DFT results

crystal; space group; theory; remark; formation energy from the elements [eV atom⁻¹]
ZrWVN₂; #9; LAK; doubtful: it includes the strain energy of another functional's geometry; -0.8